First-principles data

At the PBEsol level, KBeB$_3$N$_4$ (Pmma, No. 51) (temperature: 300) shows a lattice thermal conductivity in its best direction at 300 K by the Boltzmann equation in PBEsol of 31.27 W/(m K), a mean lattice thermal conductivity with one isotope of each element at 300 K by the Boltzmann equation in PBEsol of 23.79 W/(m K), a share of the heat-carrying phonons' scattering that is by four-phonon collisions at 300 K by the Boltzmann equation in PBEsol of 10 % and a free path beyond which half of the heat is carried at 300 K by the Boltzmann equation in PBEsol of 20.2 nm.
At the PBEsol level, Sr$_3$Be$_2$P$_2$F$_4$ (I4/mmm, No. 139) (temperature: 300) shows a lattice thermal conductivity in its best direction at 300 K by the Boltzmann equation in PBEsol of 9.06 W/(m K), a lattice thermal conductivity in PBEsol at 300 K in the worst direction of 3.19 W/(m K), a ratio of the lattice thermal conductivity in PBEsol at 300 K in the best direction to that in the worst of 2.8, a mean lattice thermal conductivity with one isotope of each element at 300 K by the Boltzmann equation in PBEsol of 7.12 W/(m K), a mean width of the phonons, as a share of their frequency, at 300 K by the Boltzmann equation in PBEsol of 1.6 % and a free path beyond which half of the heat is carried at 300 K by the Boltzmann equation in PBEsol of 14.9 nm.